Simulation summary

We ran r2SCAN on interfacial diffusion of F along the N-terminated Ir(111)–TiN(111) coincidence boundary (commensurate 16:13 interface supercell, rotated 13.9°, TiN strained 0.8%/0.8%) (remark: this method missed its lab check; an idealized interface) and found that its relative energy of substitutional F, referenced to the most stable F state there is 0.00 eV and its energy difference between interstitial F and the most stable state of F there is 0.01 eV. When diffusion of fluorine along the Σ3 (111)[1-10] symmetrical tilt grain boundary in face-centered cubic aluminum is calculated with r2SCAN (remark: this method missed its lab check), the relative energy of substitutional F, referenced to the most stable F state there is 0.00 eV, the E(F_Al + V_Al pair) − E(most stable F state there) is 0.04 eV and the energy difference between interstitial F and the most stable state of F there is 0.34 eV.